Sn3S5Se (space group Cm) was studied in rVV10, where its VRH shear modulus G equals 19.87 GPa, its VRH Young's modulus equals 50.32 GPa and its Poisson's ratio from the Hill-averaged bulk and shear moduli equals 0.266.